When the etch step (*O)3SiCl + HF(g) → (*O)2SiClF + *OH (HF breaking the Si-O back bond) on chlorine-covered α-cristobalite SiO2(101) at 4.9 Cl atoms/nm² (1.63 nm² cell) is calculated with HSE06-D3(BJ)//r2SCAN+rVV10 with a CCSD(T) cluster correction (remark: not checked against measurements), the adsorption energy before reaction (negative if bound) is -0.19 eV and the reaction energy (from the separated reactants to the product) is 0.66 eV.
We ran r2SCAN+rVV10 on the etch step CH3F(g) → CH3 (on 1 O) + F (on 2 Zr) (CH3F breaking its C-F bond) on clean monoclinic ZrO2(001) surface (1.07 nm² cell) (remark: not checked against measurements; the surface is metastable, as it has a lower form) and found that its adsorption energy before reaction (negative if bound) is -0.90 eV and its reaction energy (from the separated reactants to the product) is -2.72 eV.
We ran r2SCAN+rVV10 on the etch step SF6(g) → 3 F (each on 1 Ta) + SF3 (near the surface, with no covalent bond to it), where the SF3 is held as a cation (SF6 breaking its S-F bond) on clean θ-phase TaN(0001) surface with tantalum termination (0.89 nm² cell) (remark: not checked against measurements; its electronic state is in doubt; the surface is metastable, as it has a lower form) and found that its adsorption energy before reaction (negative if bound) is -0.24 eV and its reaction energy (from the separated reactants to the product) is -5.21 eV.
When the reaction Al(CH3)3(g) + H* → Al(CH3)2* + CH4(g) (exchange with a surface group; the molecule's C atom bonds to the surface group's H atom, and the rest of the molecule stays on the surface) at a surface In atom on H-terminated InN(0001) (H on three top atoms in four, 1.30 nm² cell) is calculated with rev-vdW-DF2//r2SCAN+rVV10 (remark: not checked against measurements; a carrier lies partly on the slab's underside), the adsorption energy before reaction (negative if bound) is -0.99 eV.